First-principles data

Task: estimate the rVV10 result for the point defect Sb_P in CrPS4 [C2/m, #12] (1/6 substitution).
Answer: total spin moment per cell 18 Bohr magnetons and largest single-site spin moment (m_max) 2.721 Bohr magnetons